{"formula": "Lu3ScNb4Si4", "sg": "I4mm", "xc": "PBEsol", "computed band gap E_g [eV]": 0.00}
{"formula": "SnCu₄Au₄", "sg": "I4/m", "case": "(0 0 1) facet, thickness t = 8.7 Å", "xc": "PBEsol", "computed band gap E_g [eV]": 0.00}
{"formula": "Mo₂AsS₂", "sg": "P2₁/m", "xc": "HISS", "computed band gap E_g [eV]": 0.00}
{"formula": "SnHf₃O₈", "sg": "P4̄3m", "xc": "HSE06", "computed band gap E_g [eV]": 5.88}
{"formula": "RuNb₂Si₂", "sg": "P4/mbm", "case": "(1 0 0) facet, thickness t = 12.1 Å", "xc": "HISS", "computed band gap E_g [eV]": 0.00}
{"formula": "AuTi₂", "sg": "I4/mmm", "case": "(0 0 1) facet, thickness t = 5.6 Å", "xc": "vdW-DF-cx", "computed band gap E_g [eV]": 0.00}
{"formula": "NiMoAs", "sg": "P6̄2m", "case": "(101̄0) facet, thickness t = 15.5 Å", "xc": "r2SCAN+rVV10", "computed band gap E_g [eV]": 0.00}
{"formula": "TiWTa₂C₄", "case": "(100)-oriented film, roughly 9 angstroms thick", "xc": "HSE06", "computed band gap E_g [eV]": 0.00}
{"formula": "Pd2TeSe6", "sg": "P-31m", "xc": "HISS", "computed band gap E_g [eV]": 0.00}
{"formula": "SnIr₂Sc₃", "sg": "P4/mmm", "case": "(1 0 1) facet, thickness t = 9.0 Å", "xc": "HISS+SOC", "computed band gap E_g [eV]": 0.00}
{"formula": "PdPtZr₆", "sg": "I4/mmm", "case": "(1 0 0) facet, thickness t = 7.0 Å", "xc": "HSE06", "computed band gap E_g [eV]": 0.00}
{"formula": "ScPO3", "sg": "R3m", "xc": "DD-r2SCANH", "computed band gap E_g [eV]": 6.15}
{"formula": "CoPdCuSn", "sg": "P3m1", "case": "(11-20) surface, 3.9 Å film", "xc": "HSE06", "computed band gap E_g [eV]": 0.00}
{"formula": "Zn₅Pd", "sg": "Cmmm", "case": "(0 1 0) facet, thickness t = 5.8 Å", "xc": "HSE06", "computed band gap E_g [eV]": 0.00}
{"formula": "BiSnSbTe₄", "sg": "P2/m", "xc": "HISS", "computed band gap E_g [eV]": 0.75}
{"formula": "InAgMgTe₃", "sg": "P1", "xc": "TPSSh", "computed band gap E_g [eV]": 1.13}